We ran r²SCAN on vacant Ga site near the interface of pseudomorphic Al0.5Ga0.5N on GaN(0001) (4.2 Å into the GaN from interface 2, the N face, (000-1), of GaN against Al0.5Ga0.5N, at a site bonded to 4 N) (remark: one site in one model; shallow levels aren't counted; the defect moves or rebonds away from this site) and found that its most stable defect charge state with the Fermi energy at the valence-band maximum of GaN is 3 e and its stable defect charge state at EF = EC of GaN is -3 e.
When an N dangling bond (backed by three Ga) near the interface of HfO2 on GaN(0001) (1.3 Å into the GaN from interface 2, the N face, (000-1), of GaN against HfO2) is calculated with TASK (remark: one site in one model; shallow levels aren't counted), the most stable defect charge state with the Fermi energy at the valence-band maximum of GaN is 0.00 e.